Formula  Space group  System  lab value  Functional  Remark  Calculated VBM–CBM gap [eV]
Al5Ni3Ti  Imm2, No. 44  -  -  OFR2  -  0.0
Rb2TaNbO6  Imm2  +3.38% shear strain between [010] and [100]  -  HSE06  -  3.8
FeHf2Si2  Immm, No. 71  -  -  TM  -  0.0
C2In12NP3  P1, No. 1  -  -  PBEsol  -  0.0
C10H10F6ClN2P  C2/m  -  -  HSE06+D3  doubtful: the cell may not be fully relaxed  5.5
HgInSbSe  R3m, No. 160  at the lattice parameters of CdInSbSe  -  HSEsol  -  0.0
As3Cd2I  C2/c, No. 15  (010)-plane biaxial strain: +2%  -  HSE06@PBE  -  1.3
hexagonal molybdenum ditelluride  -  -  band gap 1.0 eV (2H, indirect, bulk)  LDA (VWN)  -  0.7
Al7LiSr2  P-4m2, No. 115  -  -  HSE06  -  0.0
In5LiS4Se4  P-42m, No. 111  +2% [110] uniaxial strain  -  GW (G₀W₀@HSE06)  -  2.4
TiMoS2Te2  P-6m2  on the lattice of ZrMoS2Te2  -  LDA  -  0.0
thortveitite-type magnesium pyroarsenate  C2/m, No. 12  +1% [010] uniaxial strain  -  HSE06  -  5.4